Computed values

Q: What does MACE-MPA-0 (machine-learned potential) give for PbSnSb2O8 (space group C2/m)?
A: The incompressibility is 69 GPa.

Q: What does SevenNet-0 (machine-learned potential) give for LiCa2AgP2 (space group P-6m2)?
A: The incompressibility is 59 GPa.

Q: What does PET-OMat-S (machine-learned potential) give for W3MoCu2Co10 (space group P4/mmm)?
A: The incompressibility is 237 GPa.

Task: estimate the DFT (PBEsol) result for Pd2NiSn (space group P4/mmm).
Answer: incompressibility 181 GPa

Q: What does DFT (PBEsol) give for Yb2CN2Cl2 (space group C2/m)?
A: The incompressibility is 64 GPa.

Q: What does HSE06 hybrid DFT give for Mg2HfPb (space group P4/mmm)?
A: The incompressibility is 68 GPa.

Q: What does DFT (PBEsol) give for ZrNi2Sb2 (space group I4/mmm)?
A: The incompressibility is 125 GPa.

Task: estimate the PET-OMat-S (machine-learned potential) result for BaCo2O3 (space group Cmmm).
Answer: incompressibility 84 GPa

Task: estimate the PET-OMat-S (machine-learned potential) result for InAlPSb (space group P3m1).
Answer: incompressibility 48 GPa

Q: What does PET-OMat-S (machine-learned potential) give for PtPdSi2 (space group R3m)?
A: The incompressibility is 142 GPa.

Task: estimate the SevenNet-l3i5 (machine-learned potential) result for CoNi5 (space group Cmmm).
Answer: incompressibility 230 GPa

Q: What does MACE-MPA-0 (machine-learned potential) give for Sc5In3 (space group I4/mmm)?
A: The incompressibility is 60 GPa.

Q: What does PET-OMAD-S (machine-learned potential) give for Pb3SeTe2 (space group P-3m1)?
A: The incompressibility is 43 GPa.

Q: What does DFT (PBEsol) give for NaAg2TlSe2 (space group P-3m1)?
A: The incompressibility is 38 GPa.

Task: estimate the PET-OMat-S (machine-learned potential) result for In7AlN4P4 (space group P3m1).
Answer: incompressibility 80 GPa

Task: estimate the PET-OMAD-S (machine-learned potential) result for LuMgSn2 (space group P4/nmm).
Answer: incompressibility 57 GPa

Q: What does MACE-MPA-0 (machine-learned potential) give for BaMgSi (space group P63/mmc)?
A: The incompressibility is 37 GPa.

Q: What does PET-OMat-S (machine-learned potential) give for VCd12 (space group Im-3)?
A: The incompressibility is 45 GPa.

Task: estimate the DFT (PBEsol) result for W3Si4 (space group I4/mmm).
Answer: incompressibility 246 GPa

Task: estimate the PET-OMat-S (machine-learned potential) result for MgYPd (space group Pnma).
Answer: incompressibility 68 GPa

Q: What does PET-OMat-S (machine-learned potential) give for Ta2Mn3Al (space group Cmmm)?
A: The incompressibility is 186 GPa.

Task: estimate the MACE-MPA-0 (machine-learned potential) result for MgZnCu2N (space group P4/mmm) (remark: doubtful: it relaxed to a cell whose proportions differ from the given one's by over 8%).
Answer: incompressibility 89 GPa

Task: estimate the DFT (PBEsol) result for Mo4NiGaS8 (space group F-43m) (on the lattice of Cr4NiGaS8).
Answer: incompressibility 161 GPa

Q: What does SevenNet-0 (machine-learned potential) give for Li3SbO4 (space group I4/mmm)?
A: The incompressibility is 77 GPa.

Task: estimate the PET-OMat-S+D3(BJ) (machine-learned potential) result for TiGeO4 (space group I41/amd).
Answer: incompressibility 209 GPa

Task: estimate the DFT (PBEsol) result for HfIr2Cu (space group P4/mmm).
Answer: incompressibility 253 GPa

Task: estimate the MACE-MPA-0 (machine-learned potential) result for Mo2Hf2C3 (space group R3m).
Answer: incompressibility 248 GPa

Q: What does PET-OMAD-S (machine-learned potential) give for B5PN2Sb2 (space group I-4m2)?
A: The incompressibility is 175 GPa.

Task: estimate the DFT (PBEsol) result for ZnIn2GeO6 (space group R3).
Answer: incompressibility 149 GPa

Q: What does PET-OMat-S (machine-learned potential) give for CsBiSSe (space group R3m)?
A: The incompressibility is 33 GPa.

Task: estimate the PET-OMat-S (machine-learned potential) result for V2CoNi2Si4 (space group P3m1).
Answer: incompressibility 156 GPa

Task: estimate the DFT (PBEsol) result for ZnSnS (space group P21/m).
Answer: incompressibility 43 GPa